Computed values

compound; space group; method; result
BaLaTe2; R-3m, No. 166; r2SCAN+rVV10; mean atomic volume 37.7 Å3/atom
Y5Ge3 (0001); P63/mcm, No. 193; r2SCAN+rVV10; surface energy γ 1.35 J/m2